DFT results

Q: What does HSE06 hybrid DFT give for SrHfO3 [C2/m, monoclinic]?
A: The calculated Eg is 5.26 eV.
Experiment gives SrHfO3 (cubic perovskite, Pm-3m) a band gap of 6.1 eV.